Calculated properties

Task: estimate the r2SCAN+U result for Mg₈Mn₃O₁₁ [R3̄m, no. 166].
Answer: largest atomic magnetic moment 4.24 μB, net magnetization 0.00 T and energy advantage of parallel spin alignment over the best alternative arrangement -48 meV per magnetic atom

Q: What does HSE06+D3 give for Sb₂S₃ (antimony trisulfide) [Pnma, no. 62]?
A: The calculated minimum direct band gap is 1.68 eV, the calculated band gap including spin-orbit coupling is 1.59 eV, the density is 4.91 g/cc and the signed distance to the hull of all other phases (positive above) is -82 meV atom⁻¹.
Measurements on it find a smallest direct gap of 1.72 eV (single crystal, optical absorption), a band gap of 1.7 eV (orthorhombic, 300 K) and a density of 4.6 g/cm³ (293 K).

Task: estimate the r2SCAN meta-GGA result for a (100)-oriented CdBe₄Te₅ surface [I4̄m2, no. 119].
Answer: surface energy σ 0.4 J m-2

Task: estimate the r2SCAN meta-GGA result for PdAuSb₂ [P3̄m1, no. 164].
Answer: net spin moment 0.0 μB/atom